Calculated properties

Q: What does r2SCAN give for cubic La2 Sn1 Zn1 (Fm-3m)?
A: The elastic shear modulus is 22.9 GPa, the Young modulus is 60.1 GPa, the Poisson ratio (ν) is 0.31, the volumetric mass density is 6.63 g/cm^3, the bulk modulus is 54.0 GPa and the universal anisotropic index is 1.4.

Task: estimate the r2SCAN result for Sc5Ga2Si (I4/mcm).
Answer: mean Bader charge on scandium atoms 1.35 e, mean Bader charge on gallium atoms -2.00 e and mean Bader charge on silicon atoms -2.50 e

Task: estimate the r2SCAN result for Pd15AgSn4 (P4/mmm).
Answer: real part of the dielectric constant at a wavelength of 633 nm -7.8 and imaginary dielectric function ε_2(633 nm) 28

Task: estimate the r2SCAN result for MgTiNiCu (F-43m).
Answer: density of electronic states at ε_F 0.79 per eV per atom

Q: What does r2SCAN give for tetragonal Ag1 Au1 Mg2 (P4/mmm)?
A: The plasma frequency ω_p is 8.27 eV, the Fermi velocity v_F (rms) is 13.1 ×10⁵ m/s, the ρλ is 9.68 ×10⁻¹⁶ Ω m², the lowest Drude plasma frequency is 7.97 eV, the maximum plasma energy ħω_p is 8.41 eV and the ρλ along the most favorable axis is 9.39 ×10⁻¹⁶ Ω m².

Experimentally, Nb1 O4 Sb1 (Pna21) has a band gap of 3.12 eV (powder).
Q: What does r2SCAN give for monoclinic Nb1 O4 Sb1 (Cm)?
A: The computed min. direct gap (incl. SOC) is 3.44 eV.

Task: estimate the r2SCAN+U result for rhombohedral Al1 Fe1 In2 O6 (R3).
Answer: electron effective mass 12.00 mₑ

Q: What does r2SCAN give for tetragonal Ag1 Au1 Ir1 La2 (P4/nmm)?
A: The maximum ρλ over the transport axes is 35.0 ×10⁻¹⁶ Ω m².

Task: estimate the r2SCAN shifted to the HSE06 gap result for tetragonal Bi1 Ca1 H1 Na2 (P4/mmm).
Answer: computed energy difference ΔE (absorption onset minus band gap) 1.11 eV, direct optical absorption onset E_onset at 10 μm⁻¹ 2.10 eV, direct absorption coefficient at 589 nm 10 per μm and ideal solar cell efficiency η (thickness L = 0.5 μm, direct absorption) 7.6 %

Q: What does r2SCAN give for orthorhombic Cu1 Ni5 Zn6 (Cmmm)?
A: The absorption cross section per particle volume (C_abs/V) for a small sphere immersed in water, 400 to 700 nm is 26 μm²/μm³ and the absorption cross section per particle volume (C_abs/V) for a small sphere immersed in water, 700 to 1350 nm is 5.4 μm²/μm³.

Q: What does r2SCAN give for orthorhombic Al1 Cu6 Zn5 (Cmmm)?
A: The density of electronic states at ε_F is 0.22 per eV per atom.

Q: What does r2SCAN give for C15 NpFe2?
A: The absorption cross section per particle volume (C_abs/V) for a small sphere immersed in water, 400 to 700 nm is 11 μm²/μm³ and the absorption cross section per particle volume (C_abs/V) for a small sphere immersed in water, 700 to 1350 nm is 3.2 μm²/μm³.